lone Sr adatom on a suspended 1H-MoS2 sheet, one layer thick, with a 21.8° tilt boundary of pentagons and heptagons with S-S bonds, at its adsorption site by r²SCAN+rVV10 -> electrons lost by Sr according to Bader charge analysis 1.58 e, shortest Sr-S distance 2.79 Å
tetragonal strontium titanate, (Sc_Ti + Sc_Ti) complex, q = 0 by r²SCAN -> QTAIM charge of a single Sr atom 4.9 Å away from the defect centre 1.61 e, QTAIM charge of a single O atom 5.1 Å away from the defect centre -0.76 e